Calculated properties

[HSE06] hexagonal Mg₃Rh₂NiIn₃ (P6̄2m), neutral indium antisite on the magnesium site (In_Mg), 27-atom supercell, elemental reference states (remark: doubtful: it includes the strain energy of another functional's geometry): energy of formation = 0.2 eV
[PBEsol] tetragonal FePt₄Ni₃ (P4mm), neutral iron antisite on the platinum site (Fe_Pt) (next to 4 Fe, 4 Ni and 4 Pt), 32-atom supercell, elemental reference states: energy of formation = 0.0 eV
[r2SCAN] orthorhombic Ta₅Cr (Cmmm), neutral vacant tantalum site (Va_Ta) (site 3 of 3), supercell size: 24 atoms, chemical potential limit: Ta-rich: energy of formation = 2.9 eV
[PBEsol] TaNb2VN4 (P-6m2), neutral Ta-on-V antisite, 32-atom cell, from the pure elements: energy of formation = -0.3 eV
[TPSS] triclinic MgGaAlSe₃Te (P1), neutral gallium antisite on the aluminum site (Ga_Al), 35-atom supercell, elemental reference states (remark: doubtful: it includes the strain energy of another functional's geometry): energy of formation = 0.6 eV
[r2SCAN+D3(BJ)-ATM] Cd3Zn2SSe4 (Cm), neutral Zn interstitial, 30-atom cell, from the pure elements (remark: doubtful: it includes the strain energy of another functional's geometry): energy of formation = 2.2 eV
[r2SCAN] Pb2TeO5 (P-1), neutral Te-on-Pb antisite (site 2 of 2), 32-atom cell, from the pure elements: energy of formation = 0.3 eV
[GAM] Pd3Ni3Sn2 (Pmmm), neutral Pd vacancy (next to 6 Ni, 2 Pd and 4 Sn), 32-atom cell, from the pure elements (remark: doubtful: it includes the strain energy of another functional's geometry): energy of formation = 2.0 eV
[PET-OMat-S (machine-learned potential)] SnSi4C2Ge3 (Cm), neutral C interstitial, 30-atom cell, from the pure elements: energy of formation = 1.1 eV
[rVV10] monoclinic Pb₆Se₅Te (C2/m), neutral vacant lead site (Va_Pb) (site 1 of 2), 36-atom supercell, elemental reference states (remark: doubtful: it includes the strain energy of another functional's geometry): energy of formation = 2.0 eV
[r2SCAN] tetragonal Rh₃PtAl₄ (P4/mmm), neutral rhodium antisite on the aluminum site (Rh_Al) (next to 8 Rh), 32-atom supercell, elemental reference states: energy of formation = 3.1 eV
[HSE06] hexagonal HfMoN₂ (P6̄m2), neutral hafnium interstitial (Hfᵢ), 32-atom supercell, elemental reference states (remark: doubtful: it includes the strain energy of another functional's geometry): energy of formation = 3.7 eV
[PBEsol] monoclinic K₂NaInI₄ (P2/m), neutral iodine antisite on the indium site (I_In), 32-atom supercell, elemental reference states: energy of formation = 1.0 eV
[SG4] V15Rh (Pm-3m), neutral C interstitial, 32-atom cell, V-rich (remark: doubtful: it includes the strain energy of another functional's geometry): energy of formation = -0.8 eV
[r2SCAN] Heusler NbCo2Al (Fm-3m), neutral Al-on-Nb antisite, 32-atom cell, from the pure elements: energy of formation = 0.3 eV
[r2SCAN+SOC] LaZrN2 (R-3m), neutral C interstitial, 28-atom cell, from the pure elements (remark: doubtful: it includes the strain energy of another functional's geometry): energy of formation = 3.2 eV
[r2SCAN+rVV10] trigonal Mg₄Zn₄S₅Se₃ (P3m1), neutral vacant selenium site (Va_Se) (site 3 of 3), 48-atom supercell, elemental reference states: energy of formation = 4.0 eV
[MACE-MPA-0 (machine-learned potential)] TiCu3Al2 (P63/mmc), neutral Al-on-Cu antisite (11-fold site), 48-atom cell, from the pure elements: energy of formation = 0.3 eV
[SevenNet-l3i5 (machine-learned potential)] trigonal Ga₆Al₂AsSb₇ (P3m1), neutral vacant aluminum site (Va_Al) (site 2 of 2), 48-atom supercell, elemental reference states: energy of formation = 1.5 eV
[r2SCAN] tetragonal Y₂MnIr₄Si₃ (P4̄m2), neutral vacant yttrium site (Va_Y), 30-atom supercell, elemental reference states (remark: not the ground state): energy of formation = 4.5 eV
[PBEsol] rhombohedral GaAl₆P₄As₃ (R3m), neutral aluminum antisite on the arsenic site (Al_As) (site 1 of 3), 42-atom supercell, elemental reference states: energy of formation = 3.7 eV
[r2SCAN] tetragonal RuCo₂Al₃ (P4/mmm), neutral vacant cobalt site (Va_Co), 24-atom supercell, elemental reference states: energy of formation = 1.4 eV
[MACE-MPA-0 (machine-learned potential)] monoclinic Y₈C₄Bi (C2/m), neutral vacant carbon site (Va_C) (site 2 of 2), 26-atom supercell, elemental reference states: energy of formation = 1.2 eV
[PET-OMat-S (machine-learned potential)] tetragonal CaBi (P4/mmm), neutral bismuth interstitial (Biᵢ), supercell size: 32 atoms, chemical potential limit: Bi-rich: energy of formation = 1.9 eV
[LDA] 1T-PdSe₂, neutral vacant palladium site (Va_Pd), supercell size: 27 atoms, chemical potential limit: Se-rich (remark: doubtful: it includes the strain energy of another functional's geometry): energy of formation = 1.5 eV
[HSE06] monoclinic In₂B₂PAs₃ (Cm), neutral vacant arsenic site (Va_As) (next to 2 B), 32-atom supercell, elemental reference states (remark: doubtful: it includes the strain energy of another functional's geometry): energy of formation = 1.0 eV
[MACE-MPA-0 (machine-learned potential)] tetragonal CsKNa₂Te₂ (P4mm), neutral vacant potassium site (Va_K), 24-atom supercell, elemental reference states: energy of formation = 1.7 eV
[LDA] Hf2TiV2Se10 (P-3m1), neutral Li interstitial, 45-atom cell, from the pure elements (remark: doubtful: it includes the strain energy of another functional's geometry): energy of formation = -2.1 eV
[PBEsol] monoclinic Cs₂NH₅ (Cm), neutral vacant hydrogen site (Va_H) (site 1 of 4), 32-atom supercell, elemental reference states: energy of formation = 0.9 eV
[MS0] monoclinic TlAu₃O₆ (C2/m), neutral interstitial helium (Heᵢ), 30-atom supercell, elemental reference states (remark: doubtful: it includes the strain energy of another functional's geometry): energy of formation = 0.5 eV
[HSE06] Ca2PtGe2 (C2/m), neutral Ca vacancy (11-fold site), 30-atom cell, from the pure elements (remark: doubtful: it includes the strain energy of another functional's geometry): energy of formation = 3.3 eV
[SevenNet-l3i5 (machine-learned potential)] tetragonal SrRh₂P₂ (I4/mmm), neutral phosphorus interstitial (Pᵢ), 25-atom supercell, elemental reference states: energy of formation = 1.0 eV